Ge substituting for Si in Cu5Si (space group Cm) (1 in 6) was studied in DFT (r2SCAN), where its energy of substitution equals 0.45 eV.
An In atom occupying a Rh lattice site in tetragonal SrRhPF (space group P4/nmm) (1 in 8) was studied in r²SCAN+SOC, where its energy of substitution equals 2.60 eV.
Within r²SCAN+D3(BJ), a Hf atom occupying an Y lattice site in tetragonal Y4SiSb2 (space group I-42d) (1 in 16) (remark: doubtful: it includes the strain energy of another functional's geometry) is found to have an energy of substitution of 1.38 eV.
A Na atom occupying a W lattice site in wolframite NiWO4 (1 in 4) was studied in r²SCAN+rVV10 (remark: not the ground state; doubtful: it includes the strain energy of another functional's geometry), where its energy of substitution equals 8.87 eV.
Within DFT-PBEsol, S substituting for P (site 4 of 4) in In3Al3P4As2 (space group P3m1) (1 in 12) is found to have an energy of substitution of 0.15 eV.
Within DFT (LDA), a N atom occupying an O lattice site (site 8 of 8) in monoclinic MgSn3Zn4O8 (space group Pm) (1 in 16) (remark: doubtful: it includes the strain energy of another functional's geometry) is found to have an energy of substitution of 3.71 eV.
Sb substituting for Ge (9-fold site) in Sr5Ge3 (space group I4/mcm) (1 in 12) was studied in N12 (remark: doubtful: it includes the strain energy of another functional's geometry), where its energy of substitution equals -0.90 eV.
A Bi atom occupying a Se lattice site in orthorhombic Ag2HgGeS2Se2 (space group Fmm2) (1 in 8) was studied in r²SCAN+SOC (remark: doubtful: it includes the strain energy of another functional's geometry), where its energy of substitution equals 1.37 eV.
A Bi atom occupying a Hg lattice site in monoclinic CdHgZn2Te4 (space group Cm) (1 in 4) was studied in hybrid DFT (HSE06), where its energy of substitution equals 1.83 eV.
An In atom occupying a Mg lattice site in half-Heusler MgNiSb (1 in 8) was studied in DFT (r2SCAN), where its energy of substitution equals 0.54 eV.
A Cu atom occupying a Ge lattice site in scheelite-type HfGeO4 (1 in 4) was studied in hybrid DFT (HSE06), where its energy of substitution equals 7.25 eV.
Within r²SCAN+D3(BJ), a Se atom occupying a Te lattice site (site 5 of 5) in trigonal HfTi4Te10 (space group P-3m1) (1 in 30) is found to have an energy of substitution of -0.62 eV.
A Zr atom occupying a Ta lattice site in orthorhombic TaNbSi (space group Fmmm) (1 in 12) was studied in DFT-PBEsol, where its energy of substitution equals -0.20 eV.
Within DFT (LDA), a Se atom occupying a S lattice site (2-fold site) in triclinic KAsS3 (space group P1) (1 in 18) (remark: doubtful: it includes the strain energy of another functional's geometry) is found to have an energy of substitution of 0.54 eV.
Within DFT (r2SCAN), a Zn atom occupying a Pd lattice site in monoclinic Pd2Cu2Sn (space group C2/m) (1 in 12) is found to have an energy of substitution of 0.50 eV.
Within PET-OMAD-S (machine-learned potential), Zn substituting for Cu in Zr2CuS4 (space group I41/amd) (1 in 4) is found to have an energy of substitution of -0.12 eV.